Calculated properties

Compound  Symmetry  System  Functional  Formation energy [eV]
BaSr2CrF8  P-1  neutral Sr vacancy, 36-atom cell, from the pure elements  DFT-PBEsol  4.6